Computed values

Li7UO6 in R3 was studied in r2SCAN+U, where its magnetic polarization J equals 0.082 T.
cubic UCr$_2$Al$_{20}$ in Fd$\bar{3}$m was studied in r²SCAN, where its magnetic polarization J equals 0.18 T and its spin polarisation at the Fermi level equals 18 %.
Within r²SCAN, orthorhombic FePt$_2$Zn in Pmmm is found to have a magnetic polarization J of 0.79 T and a spin polarisation at the Fermi level of -45 %.
Within r²SCAN, Sr2YHfO6 in P21/c is found to have a magnetic polarization J of 0.079 T and a spin polarisation at the Fermi level of -100 %.
VFe2Co in F-43m was studied in r²SCAN, where its magnetic polarization J equals 1.42 T and its spin polarisation at the Fermi level equals 56 %.
monoclinic Y$_6$Zn$_2$S in P2$_1$/c was studied in r²SCAN, where its magnetic polarization J equals 0.095 T and its spin polarisation at the Fermi level equals 77 %.
Eu3MgTa2O9 in P-3m1 was studied in r²SCAN, where its magnetic polarization J equals 1.28 T.
CsCu4Cl7 in Pmn21 was studied in r2SCAN+U+rVV10, where its magnetic polarization J equals 0.082 T and its spin polarisation at the Fermi level equals -100 %.
Cs3ReF8 in P63mc was studied in r²SCAN, where its magnetic polarization J equals 0.097 T.
orthorhombic Ta$_6$CrFe$_5$ in Cmmm was studied in r²SCAN, where its magnetic polarization J equals 0.28 T and its spin polarisation at the Fermi level equals 62 %.
orthorhombic PuSI in Pmmn was studied in r2SCAN+rVV10, where its magnetic polarization J equals 0.54 T.
orthorhombic CuMnNp$_2$O$_8$ in Cmmm was studied in r²SCAN, where its magnetic polarization J equals 0.48 T and its spin polarisation at the Fermi level equals 100 %.
monoclinic LaCoGeSi in P2$_1$/m was studied in r²SCAN, where its magnetic polarization J equals 0.12 T and its spin polarisation at the Fermi level equals 16 %.
K2MgU2Te6 in C2/m was studied in r2SCAN+rVV10, where its magnetic polarization J equals 0.11 T and its spin polarisation at the Fermi level equals 100 %.
Within r2SCAN+U, Fe2AlO2(BO3) in Pbam is found to have a magnetic polarization J of 0.55 T.
Within r²SCAN, hexagonal CeNi$_5$ in P6/mmm is found to have a magnetic polarization J of 0.16 T and a spin polarisation at the Fermi level of -53 %.
Within r2SCAN+U+rVV10, monoclinic Ca$_3$MnBr$_2$Cl$_6$ in C2/m is found to have a magnetic polarization J of 0.18 T.
tetragonal Sc$_2$ZrIn in P4/mmm was studied in r²SCAN, where its magnetic polarization J equals 0.30 T and its spin polarisation at the Fermi level equals 12 %.
V3OF11 in P1 was studied in r2SCAN+U+rVV10, where its magnetic polarization J equals 0.13 T.
Within r2SCAN+rVV10, orthorhombic K$_3$CrS$_4$ in Fmm2 is found to have a magnetic polarization J of 0.054 T and a spin polarisation at the Fermi level of 100 %.
Ca3YMn3O3(BO3)4 in Pm was studied in r2SCAN+U, where its magnetic polarization J equals 0.49 T.
Within r²SCAN, monoclinic Eu$_2$P$_3$O$_{10}$ in Cm is found to have a magnetic polarization J of 0.80 T and a spin polarisation at the Fermi level of 100 %.
Within r2SCAN+U, trigonal Sr$_3$Mn$_2$FeO$_9$ in P$\bar{3}$m1 is found to have a magnetic polarization J of 0.81 T and a spin polarisation at the Fermi level of -89 %.
monoclinic C$_9$H$_{15}$GdO$_{12}$ in Cc was studied in r2SCAN+rVV10, where its magnetic polarization J equals 0.27 T.
orthorhombic MnRhSi in Pnma was studied in r²SCAN, where its magnetic polarization J equals 1.07 T and its spin polarisation at the Fermi level equals -7 %.
Within r²SCAN, rhombohedral PbAl$_3$(BO$_3$)$_4$ in R32 is found to have a magnetic polarization J of 0.047 T and a spin polarisation at the Fermi level of 50 %.
Within r²SCAN, trigonal K$_3$RuO$_5$ in P3$_1$21 is found to have a magnetic polarization J of 0.025 T.
Within r2SCAN+U+rVV10, rhombohedral TlMn$_3$I$_8$ in R$\bar{3}$m is found to have a magnetic polarization J of 0.40 T and a spin polarisation at the Fermi level of -9 %.
monoclinic AgCu$_2$PdF$_8$ in C2/m was studied in r²SCAN, where its magnetic polarization J equals 0.076 T and its spin polarisation at the Fermi level equals -100 %.
Within r²SCAN, cubic YHfFe$_4$ in F$\bar{4}$3m is found to have a magnetic polarization J of 0.88 T and a spin polarisation at the Fermi level of 0.0 %.
KEuBr3 in Cmcm was studied in r2SCAN+rVV10, where its magnetic polarization J equals 0.48 T.
Within r2SCAN+U, monoclinic LaZnNiFeO$_6$ in Cm is found to have a magnetic polarization J of 0.55 T and a spin polarisation at the Fermi level of 100 %.